With EV93, we obtain for ScNiGa5 (space group P4/mmm) a density of states within about 0.4 eV of the Fermi level of 0.347 states/eV per atom.
Calculations on a neutral nickel vacancy (site 3 of 7) in CoNi7Ge4 (space group Pm) (24-atom cell) with LDA yield a density of states within about 0.4 eV of the Fermi level of 0.524 states/eV per atom.
Calculations on YbAu4 (space group C2/m) with PBEsol (remark: doubtful: two programs disagree under PBEsol) yield a density of states within about 0.4 eV of the Fermi level of 3.218 states/eV per atom.
Calculations on a silver-on-copper substitution in Hf6PdCu (space group C2/m) (1 in 4) with r2SCAN yield a density of states within about 0.4 eV of the Fermi level of 0.855 states/eV per atom.
Calculations on ZrTiV4Ge4 (space group P4/m) with PBEsol yield a density of states within about 0.4 eV of the Fermi level of 0.662 states/eV per atom and an energy of mixing from TiV2Ge2 and ZrV2Ge2 in the P4/mbm structure of 6.943 meV/atom.
Calculations on HfNb7C6Si2 (space group P3m1) with PBEsol yield a density of states within about 0.4 eV of the Fermi level of 0.397 states/eV per atom, a shear modulus (Hill average) of 146.3 GPa, a Young's modulus (Hill average) of 367.0 GPa, an elastic constant C11 of 422.8 GPa, an elastic constant C12 of 159.8 GPa and an elastic constant C13 of 177.8 GPa.
With HSE06, we obtain for a sulfur-on-selenium substitution in La2AsSe (space group P4/mmm) (1 in 8) a density of states within about 0.4 eV of the Fermi level of 0.300 states/eV per atom.
With HSE06, we obtain for Ti2Ga (space group I4/mmm) a density of states within about 0.4 eV of the Fermi level of 0.432 states/eV per atom.
Calculations on tetragonal Pt3Al (space group P4/mbm) with rev-vdW-DF2 yield a density of states within about 0.4 eV of the Fermi level of 0.538 states/eV per atom.
With v2-sregTM, we obtain for Sr3Ti2RhO9 (space group P-3m1) a density of states within about 0.4 eV of the Fermi level of 0.249 states/eV per atom, a spin polarisation near the Fermi level of -47.74 % and a largest spin moment on one atom of 0.556 μB.
With HSE06+D3(BJ), we obtain for VSnS2Se2 (space group Pm) a density of states within about 0.4 eV of the Fermi level of 0.232 states/eV per atom, a spin polarisation near the Fermi level of 38.13 % and a largest spin moment on one atom of 1.667 μB.
With PBEsol+SOC, we obtain for N substituting for O (3-fold site) in TbC3O6H3 (space group R3m) (16.7% N) a density of states within about 0.4 eV of the Fermi level of 0.519 states/eV per atom, a net spin moment of the cell of 6.498 μB, a largest spin moment on one atom of 5.964 μB and a largest orbital moment on one atom, in size of 1.116 μB.
Calculations on TiIr (space group P4/mmm) with vdW-DF-cx yield a density of states within about 0.4 eV of the Fermi level of 0.955 states/eV per atom.
Calculations on a lead-on-aluminum substitution (next to 6 Al, 2 Nb and 4 Ti) in Ti4NbAl5 (space group Cm) (1 in 15) with HSE06 yield a density of states within about 0.4 eV of the Fermi level of 0.467 states/eV per atom.
Calculations on a vanadium-on-molybdenum substitution in TiMoAlN (space group P63mc) (1 in 8) with r²SCAN+D3(BJ)-ATM+SOC yield a density of states within about 0.4 eV of the Fermi level of 0.539 states/eV per atom.
Calculations on VNiP (space group P-62m) with OFR2 (remark: doubtful: the average over energy may be far from the value at the Fermi level itself, and can even change the other way) yield a density of states within about 0.4 eV of the Fermi level of 0.901 states/eV per atom.
Calculations on neutral silver on the lithium site in LiIr2AgO6 (space group R3) (40-atom cell) with r²SCAN-L yield a density of states within about 0.4 eV of the Fermi level of 0.699 states/eV per atom.
With PBEsol, we obtain for a magnesium-on-vanadium substitution in corundum-type V2O3 (6.25% Mg) a density of states within about 0.4 eV of the Fermi level of 0.544 states/eV per atom, a spin polarisation near the Fermi level of 30.48 %, a net spin moment of the cell of 15.96 μB and a largest spin moment on one atom of 0.977 μB.
Calculations on a bromine-on-sulfur substitution (site 2 of 2) in Y6As2PS3 (space group P-1) (1 in 9) with LDA yield a density of states within about 0.4 eV of the Fermi level of 0.337 states/eV per atom.
With optPBE-vdW, we obtain for In3Te4 (space group R-3m) a density of states within about 0.4 eV of the Fermi level of 0.301 states/eV per atom.
With r2SCAN, we obtain for a manganese-on-molybdenum substitution (site 3 of 3) in Mo3Rh5 (space group Amm2) (1 in 12) a density of states within about 0.4 eV of the Fermi level of 0.790 states/eV per atom, a spin polarisation near the Fermi level of 1.04 %, a net spin moment of the cell of 2.558 μB and a largest spin moment on one atom of 3.714 μB.
Calculations on a neutral Pd vacancy (4-fold site) in Y2Pd3AgAl4 (space group P-4m2) (30-atom cell) with PBEsol (remark: doubtful: it relaxed to a cell whose proportions differ from the given one's by over 8%) yield a density of states within about 0.4 eV of the Fermi level of 0.616 states/eV per atom.
Calculations on a neutral ruthenium vacancy in Sr3Ru4Sn4 (space group I-42m) (33-atom cell) with GAM yield a density of states within about 0.4 eV of the Fermi level of 0.699 states/eV per atom.
Calculations on neutral oxygen in an interstitial position in Mg2WRh3 (space group P4/mmm) (24-atom cell) with HSE06 yield a density of states within about 0.4 eV of the Fermi level of 0.422 states/eV per atom.
Calculations on a magnesium-on-silver substitution in SrAg2Al5 (space group Immm) (1 in 8) with r²SCAN+D3(BJ)-ATM yield a density of states within about 0.4 eV of the Fermi level of 0.280 states/eV per atom.
Calculations on W2Ir5Pt (space group Amm2) with LDA yield a density of states within about 0.4 eV of the Fermi level of 0.673 states/eV per atom.
Calculations on an antimony-on-bismuth substitution (next to 3 Al and 1 Ga) in GaAlBi2 (space group R3m) (1 in 14) with PBEsol (remark: doubtful: the k-mesh, or the interpolation on it, may be too coarse) yield a density of states within about 0.4 eV of the Fermi level of 0.105 states/eV per atom.
Calculations on Hf8Si (space group I4/mmm) with r2SCAN yield a density of states within about 0.4 eV of the Fermi level of 0.935 states/eV per atom.
With r2SCAN, we obtain for a zinc-on-cobalt substitution (site 4 of 5) in RhCo4 (space group P-6m2) (12.5% Zn) a density of states within about 0.4 eV of the Fermi level of 0.708 states/eV per atom, a spin polarisation near the Fermi level of -49.35 %, a net spin moment of the cell of 14.15 μB and a largest spin moment on one atom of 2.100 μB.
With r2SCAN, we obtain for a neutral Sn-on-Al antisite (site 1 of 2) in Hf12Al3Sn (space group P4/mmm) (32-atom cell) a density of states within about 0.4 eV of the Fermi level of 0.831 states/eV per atom.
Calculations on a neutral silver vacancy in Au5Ag4 (space group I4/mmm) (27-atom cell) with TM yield a density of states within about 0.4 eV of the Fermi level of 0.260 states/eV per atom.
With PBEsol, we obtain for a cobalt-on-manganese substitution in La2MnAuN (space group P4/mmm) (25% Co) (remark: doubtful) a density of states within about 0.4 eV of the Fermi level of 0.726 states/eV per atom, a spin polarisation near the Fermi level of -2.31 %, a net spin moment of the cell of 0.164 μB and a largest spin moment on one atom of 1.908 μB.